wurtzite GaN in P63mc, B on Ga's site next to Zn on Ga's site, charge 0, spin 1/2, about C1 symmetry, nucleus: Ga with 4 N at 1.94 to 1.96 Å, 3.5 Å from the atom with the most spin; r2SCAN on HSE06 geometries; C_Q(⁶⁹Ga): 3.59 MHz; spin-up minus spin-down electron count in the atom's Voronoi cell: -0.002 electrons
β-Ga2O3 in C2/m, Zn on Ga's site next to interstitial H, charge +1, spin 1/2, on the Ga site with 4 O at a mean 1.84 Å, about C1 symmetry, nucleus: Ga with 6 O at 1.92 to 2.06 Å, 2.04 Å from the atom with the most spin; hybrid DFT (HSE06) (remark: the sign means little, as η is near 1); C_Q(⁶⁹Ga): 11.6 MHz; quadrupolar asymmetry parameter η_Q: 0.95
wurtzite AlN in P63mc, gallium–titanium complex (Ga_Al–Ti_Al), charge 0, spin 1/2, about C1 symmetry, nucleus: Ga with 4 N at 1.93 to 1.96 Å, part of the defect, 3.19 Å from the atom with the most spin; r2SCAN on HSE06 geometries (remark: the sign means little, as η is near 1); C_Q(⁶⁹Ga): 6.53 MHz
theta-Al2O3 in C2/m, Ga on Al's site next to Hf on Al's site, charge 0, spin 1/2, on the Al site with 4 O at a mean 1.77 Å and the Al site with 6 O at a mean 1.93 Å, about C1 symmetry, nucleus: Ga with 4 O at 1.86 to 1.87 Å, part of the defect, 2.93 Å from the atom with the most spin; PBEsol on HSE06 geometries (remark: this charge is never the stable one); C_Q(⁶⁹Ga): 14.6 MHz; spin-up minus spin-down electron count in the atom's Voronoi cell: 0.161 electrons